When the (111) surface of Zr2RePd in Fm-3m is calculated with r2SCAN+rVV10, the work function is 3.65 eV.
When CsCl-type LaTl (211) in #221 is calculated with GGA-PBE, the work function is 3.03 eV.